With r2SCAN+D3(BJ), we obtain for As4S3O (space group #1) (remark: doubtful: the cell and its end members may not have kept one structure) a ΔE_mix vs. C2/m AsS and C2/m AsO of 19.49 meV per atom.
With DFT (LDA), we obtain for As4SO3 (space group #1) (remark: doubtful: it includes the strain energy of another functional's geometry) a ΔE_mix vs. C2/m AsS and C2/m AsO of 19.68 meV per atom.